Computed values

Compound, Symmetry, Functional, Remark, Result
FeB-type CuEu, -, r2SCAN, -, log-log slope of magnetic moment versus volume 0.00; incompressibility K 37.2 GPa
Ag3Mn(PO4)2, P-1, r2SCAN+U, -, electron occupation of the 4d subshell per silver atom 9.9; mean energy of the filled silver 4d states measured from the valence band edge -2.22 eV; electron occupation of the 3d subshell per manganese atom 4.9; mean energy of the filled manganese 3d states measured from the valence band edge -3.97 eV; electron occupation of the 3p subshell per phosphorus atom 1.1; mean energy of the filled phosphorus 3p states measured from the valence band edge -6.20 eV
rhombohedral potassium hexafluoroarsenate, #166, r2SCAN, -, electron occupation of the 3p subshell per potassium atom 6.0; mean energy of the filled potassium 3p states measured from the valence band edge -8.90 eV; electron occupation of the 4s subshell per arsenic atom 0.6; mean energy of the filled arsenic 4s states measured from the valence band edge -8.41 eV; electron occupation of the 4p subshell per arsenic atom 0.9; mean energy of the filled arsenic 4p states measured from the valence band edge -4.66 eV
LiTlReCl6, P-31c, r2SCAN+rVV10, -, principal EFG component Vzz at the Li site 0.011 ×10²¹ V/m²; Li-site field-gradient asymmetry parameter 0.05; magnitude of the Li quadrupole coupling constant 0.011 MHz; highest-frequency Li NQR line 0.005 MHz; principal EFG component Vzz at the Tl site -6.87 ×10²¹ V/m²; Tl-site field-gradient asymmetry parameter 0.02
triclinic C18H10Cl8CuF4N2S2, #2, r2SCAN+rVV10, -, formation energy per atom -0.27 eV per atom
triclinic KSbSe2, #2, r2SCAN+rVV10, -, distance to the convex hull 0.0 meV per atom; crystal binding energy relative to isolated atoms 3.09 eV per atom; density 4.38 g/cm³; formation energy with SOC -0.810 eV per atom
triclinic C6H15BaO13P3, #2, r2SCAN+rVV10, -, elastic constant C11 39.4 GPa; elastic constant C12 24.3 GPa; elastic constant C13 18.8 GPa; elastic constant C22 61.9 GPa; elastic constant C23 25.5 GPa; elastic constant C33 37.9 GPa
monoclinic PuPmBr5, #11, r2SCAN+rVV10 shifted to the HSE06 gap, 4f levels left out, "computed onset–gap separation (E_onset − E_gap) 0.03 eV; direct absorption edge (α = 10 μm⁻¹) 0.64 eV; linear absorption coefficient (direct transitions, 589 nm) 4.8 per μm; ideal solar cell efficiency for a 0.5 μm thick absorber with direct absorption only 17.1 %"
SrCa2CoF8, P2/m, r2SCAN+U, -, elastic constant C11 119 GPa; elastic constant C12 71.8 GPa; elastic constant C13 54.8 GPa; elastic constant C22 148 GPa; elastic constant C23 55.0 GPa; elastic constant C33 176 GPa
cubic Ta2Zr, #227, r2SCAN, -, partial DOS of Zr 4d states at EF per eV and Zr atom 1.99; partial DOS of Ta 5d states at EF per eV and Ta atom 1.42
rhombohedral Bi2ZrSr, #166, r2SCAN+rVV10, -, magnitude of the Zr quadrupole coupling constant 11.4 MHz; highest-frequency Zr NQR line 3.42 MHz; principal EFG component Vzz at the Bi site -8.07 ×10²¹ V/m²; Bi-site field-gradient asymmetry parameter 0.00; magnitude of the Bi quadrupole coupling constant 82.3 MHz; highest-frequency Bi NQR line 13.7 MHz
orthorhombic VIn2LiCl5, #36, r2SCAN+U+rVV10, -, atomic volume 24.8 Å^3/atom
orthorhombic SnCoAs, #31, r2SCAN, -, maximum local spin magnetic moment μ_spin within a sphere 0.68 μB; average spin splitting within 1 eV below the valence band maximum 0.038 eV; avg. spin splitting (CBM to CBM + 1 eV) 0.044 eV
FeMoCl6, P-31c, r2SCAN+U+rVV10, -, spacing between the uppermost valence band and the next one of like spin 0.04 eV
tetragonal Ag2Pd5Sc, #139, r2SCAN, -, bulk elastic modulus 147 GPa
orthorhombic ordered K0.5Li0.5SbS2, #63, r2SCAN, -, magnitude of the Li quadrupole coupling constant 0.100 MHz; highest-frequency Li NQR line 0.054 MHz; principal EFG component Vzz at the Sb site 1.42 ×10²¹ V/m²; Sb-site field-gradient asymmetry parameter 0.58; magnitude of the Sb quadrupole coupling constant 18.6 MHz; highest-frequency Sb NQR line 5.27 MHz
orthorhombic PdW3B3, #63, r2SCAN, -, density of states at the Fermi energy 0.28 per eV per atom
orthorhombic Pd2GeSb, #26, r2SCAN, -, atomic volume 18.5 Å^3/atom
monoclinic Pt5Rh, #12, r2SCAN, -, principal EFG component Vzz at the Rh site 1.04 ×10²¹ V/m²; Rh-site field-gradient asymmetry parameter 0.67
orthorhombic SnPaRbS4, #74, r2SCAN+rVV10, -, distance to the convex hull 99 meV per atom; crystal binding energy relative to isolated atoms 4.69 eV per atom; density 4.51 g/cm³; formation energy with SOC -1.343 eV per atom
D019 Fe3Sn, P63/mmc, r2SCAN, -, partial DOS of Fe 3d states at EF per eV and Fe atom 0.56; partial DOS of Sn 5s states at EF per eV and Sn atom 0.047; partial DOS of Sn 5p states at EF per eV and Sn atom 0.36
tetragonal Fe6VSi, #123, r2SCAN, -, electron occupation of the 3d subshell per vanadium atom 3.9; EF-referenced center of mass of the occupied V 3d partial DOS -2.69 eV; electron occupation of the 3d subshell per iron atom 6.8; EF-referenced center of mass of the occupied Fe 3d partial DOS -2.64 eV; electron occupation of the 3p subshell per silicon atom 3.3; EF-referenced center of mass of the occupied Si 3p partial DOS -4.58 eV
CaIrZnGa, Cmc21, r2SCAN, -, elastic constant C44 31.8 GPa; elastic constant C55 37.9 GPa; elastic constant C66 25.6 GPa
tetragonal ordered SrMg0.5Zn1.5In2, #115, r2SCAN, -, electron occupation of the 3d subshell per zinc atom 10; EF-referenced center of mass of the occupied Zn 3d partial DOS -7.39 eV; electron occupation of the 5s subshell per indium atom 1.5; EF-referenced center of mass of the occupied In 5s partial DOS -5.51 eV; electron occupation of the 5p subshell per indium atom 3.1; EF-referenced center of mass of the occupied In 5p partial DOS -2.12 eV
rhombohedral Pt2Pd7Ca2Sr, #166, r2SCAN, -, average volume of strontium atoms by Bader partitioning 17.3 Å^3; average volume of calcium atoms by Bader partitioning 13.6 Å^3; average volume of palladium atoms by Bader partitioning 19.9 Å^3; average volume of platinum atoms by Bader partitioning 20.1 Å^3
monoclinic Mg2Ba2As2O, #12, r2SCAN, -, Mg–O nearest-neighbor distance 1.98 Å; Mg–As nearest-neighbor distance 2.63 Å; Ba–O nearest-neighbor distance 2.96 Å
Na2ThSnSe4, P2/m, r2SCAN+rVV10 shifted to the HSE06 gap, -, static refractive index n(0) 2.71; ion-clamped dielectric constant 7.32; index of refraction at 589 nm 3.06; long-wavelength birefringence 0.342; birefringence Δn at 589 nm 0.553; direct absorption edge (α = 1 μm⁻¹) 2.42 eV
monoclinic Pb3AgBr6Cl2, #12, r2SCAN+rVV10, -, density of states at the Fermi energy including spin-orbit interaction 0.42 per eV per atom
Na2H4TeO6, C2/c, r2SCAN+rVV10 shifted to the HSE06 gap, -, static refractive index n(0) 1.63; ion-clamped dielectric constant 2.65; index of refraction at 589 nm 1.65; long-wavelength birefringence 0.035; birefringence Δn at 589 nm 0.035; Abbe number 52
monoclinic CeBaI4, #15, r2SCAN+U, -, elastic constant C11 42.9 GPa; elastic constant C12 8.1 GPa; elastic constant C13 9.7 GPa; elastic constant C22 37.3 GPa; elastic constant C23 11.4 GPa; elastic constant C33 43.0 GPa
tetragonal InRh5Y2Si2, #127, r2SCAN, -, electron occupation of the 5p subshell per indium atom 2.2; EF-referenced center of mass of the occupied In 5p partial DOS -3.12 eV; electron occupation of the 3p subshell per silicon atom 2.7; EF-referenced center of mass of the occupied Si 3p partial DOS -4.64 eV
Y2Zn5In, Cmcm, r2SCAN, -, absorption cross section per unit volume of a small sphere in water from 400 to 700 nm 18 μm²/μm³; absorption cross section per unit volume of a small sphere in water from 700 to 1350 nm 5.6 μm²/μm³